Computed values

With OFR2, we obtain for a neutral Al-on-Mg antisite in AlInMg (I4mm, no. 107) (supercell of 27 atoms) an average DOS within approximately ±0.4 eV of the Fermi level of 0.456 states/eV per atom. With DFT (LDA), we obtain for Al2CaCu2(100) (P4/nmm, no. 129) (t_film = 6.2 Å) (remark: doubtful) an average DOS within approximately ±0.2 eV of the Fermi level of 0.502 states/eV per atom. With PET-OMAD-S (machine-learned potential), we obtain for a neutral Mg-on-Pd antisite (6-fold site) in MgPdZr (P31m, no. 157) (relative to the pure elements, supercell of 27 atoms) an E_form of 2.33 eV. Calculations on a neutral Mg-on-In antisite (site 2 of 2) in In2MgO6Sn (R3, no. 146) (supercell of 40 atoms) with DFT-PBEsol (remark: doubtful: the moment doesn't fit the electron count, so bands are partly filled on this k-mesh) yield a total spin magnetic moment of the cell of 0.758 μ_B and a maximum local spin moment of 0.056 μ_B. With DFT-PBEsol, we obtain for α-gallium(III) oxide(11-20) (R-3c, no. 167) (t_film = 7.5 Å) an E_surf of 1.52 J/m^2. Calculations on an atomically thin sheet of Se4SnZr (Pmn2_1, no. 31) (3L) with HSE06+D3(BJ) yield an ionization potential (IP) of 6.35 eV. Calculations on Ge substituting for In (6-fold site) in In2BiSe4 (Imma) (1 in 8) with DFT-r2SCAN yield a lattice constant a of 8.275 angstrom, a lattice parameter b of 8.428 angstrom, a c of 11.79 angstrom, a ⟨dNN⟩ (dopant site, 6-fold coordination) of 2.844 angstrom and a lattice volume change on a per-atom basis of -0.784 %. With DFT-PBEsol, we obtain for Al substituting for Si (next to 6 Pt and 3 Zr) in Pt4Si4Zr3 (C2/m, no. 12) (sublattice concentration 1/12) (remark: doubtful: it relaxed to a cell whose proportions differ from the given one's by over 8%) an average DOS within approximately ±0.4 eV of the Fermi level of 0.345 states/eV per atom. Calculations on a neutral La vacancy in LaScGa2 (P4/mmm) (32-atom cell) with r2SCAN+SOC yield an average DOS within approximately ±0.4 eV of the Fermi level of 0.594 states/eV per atom. With DFT-r2SCAN, we obtain for N substituting for O (site 2 of 2) in CaO8Ti4 (R-3m, no. 166) (12.5% N doping) an average DOS within approximately ±0.4 eV of the Fermi level of 0.420 states/eV per atom. Calculations on AlMo(100) (P4/nmm, no. 129) (t_film = 8.0 Å) with SOGGA yield a work function φ of 4.12 eV. Calculations on CoNiPt2(100) (I4/mmm, no. 139) (t_film = 9.4 Å) with MVS yield a work function φ of 4.97 eV.